With revTPSS, we obtain for monoclinic TiSiGe (space group C2/m, No. 12) ((001) plane strained biaxially by +2.4%, remaining dimensions unchanged) (remark: doubtful: the result may have an error that comes from the set-up or the analysis) an elastic strain energy of 2.307 meV/atom and an avg. in-plane stress (+ = tension) of 6.793 GPa.
With PET-OMat-S (machine-learned potential), we obtain for tetragonal Ti2W2VN5 (space group I4mm, No. 107) a volume per atom of 9.8 Å3/atom.
With DFT (r2SCAN), we obtain for MnPtBi (space group P42/mmc) a volume per atom of 22.3 Å3/atom.
With DFT-PBEsol, we obtain for Pb2ZrTiO6 (space group P4mm) (-1.2% biaxial strain in the (110) plane) a unit-cell parameter a of 5.621 Å, a cell length c of 4.220 Å, a theoretical density of 8.091 g/cm3, an average nearest-neighbor distance ⟨d_NN⟩ of 2.033 Å, a shortest center-to-vertex distance in the Zr coordination polyhedron of 1.979 Å and a d_max from Zr to its first coordination shell of 2.242 Å.